{"formula": "tetragonal Al₂Cu₄HfTi", "sg": "P4/mmm, No. 123", "xc": "r²SCAN", "400–700 nm absorption cross section per volume of a sphere in water in the small-particle limit [μm²/μm³]": 16, "700–1350 nm absorption cross section per volume of a sphere in water in the small-particle limit [μm²/μm³]": 6.5}